Computed values

According to PBEsol, Ge substituting for Si in B20 NiSi (P213) (25% Ge) has a DOS within ~0.4 eV of EF of 0.382 states/eV per atom. At the PET-OMat-S (machine-learned potential) level, intermetallic KBiPb (No. 74) shows a cell volume per atom of 37 A^3/atom. According to PBEsol, Zn₃S₂Se (No. 44) has an a-axis lattice constant of 3.853 Å, a lattice parameter b of 11.57 Å and a c-axis length of 5.449 Å. According to r2SCAN, the (112̄0) MoSiC₂ surface (No. 186) (t_film = 4.7 Å) has a DOS within ~0.2 eV of EF of 0.311 states/eV per atom. According to revPBE+D3, the (0001) surface of beta-Si3N4 (P63/m) (7.3 Å film) has an electron affinity χ of 3.7 eV. Experimentally, Si3N4 (amorphous) has an electron affinity of 2.1 eV. According to SevenNet-0 (machine-learned potential), the (0001) surface of A-type Eu2O3 (P-3m1) (11.9 Å film) has a surface energy per unit area of 0.5 J/m2. At the PBE level, antimony substituting for platinum in potassium platinum chloride (K₂PtCl₄) (No. 123) (25% Sb doping) (remark: doubtful) shows a total magnetization of the cell of 0.999 μB and a highest spin magnetic moment among all atomic sites of 0.576 μB. According to PBE, the neutral phosphorus vacancy (site 4 of 4) in tantalum niobium phosphide (TaNb₆P₇) (No. 187) (pure-element reservoirs, 42-atom supercell) (remark: doubtful) has an E_f of 3.7 eV. At the LDA level, tin substituting for indium (site 1 of 2) in γ-InSe (1 out of 14) shows a calculated energy gap between occupied and unoccupied states of 0.000 eV. According to r2SCAN, a neutral mercury self-interstitial in Cs₂HgGeCl₆ (No. 38) (pure-element reservoirs, 30-atom supercell) (remark: doubtful: it includes the strain energy of another functional's geometry) has an E_f of 1.6 eV. At the PBEsol level, Ge3Si3N8 (C2) shows an a-axis lattice constant of 9.365 Å, a lattice parameter b of 6.638 Å and a c-axis length of 6.577 Å. At the vdW-DF2 level, the (112̄0) ordered MnS₀.₅Se₀.₅ surface (No. 156) (t_film = 6.0 Å) (remark: not the ground state) shows a magnetization M of 2.2 μB/atom.